- amorphous InGaZnO4 of low density (5.53 g/cm³), O atom (bonded to 2 In, 1 Ga and 1 Zn; 2.37 Å from the defect) at an O vacancy (charge +2; the missing O was bonded to 3 Ga and 1 Zn; nearest metals Ga at 2.1 Å, Zn at 2.3 Å, Ga at 2.4 Å, Ga at 2.4 Å and Ga at 3.1 Å): DFT-r2SCAN (remark: such values missed their lab check; a learned potential made the glass) C_Q (e²qQ/h) of ¹⁷O 3.66 MHz, electric field gradient asymmetry parameter 0.74